DFT results

1. HfZrO4 in P-1, La on Hf's site, an ordered alloy: r2SCAN with HSE06 band edges + a polaron self-interaction correction (remark: less sure for a partly filled d or f shell; a charge may not be stable; the host's gap may be too narrow; this method missed its lab check) ε(-1/0) − Ev 0.96 eV, Ec − ε(-1/0) 4.42 eV
2. zinc-blende Ge0.5Si0.5, Na_Ge: DD-RSH-CAM (remark: not converged with the cell's size) ε(-2/-1) − Ev 0.71 eV, Ec − ε(-2/-1) 0.30 eV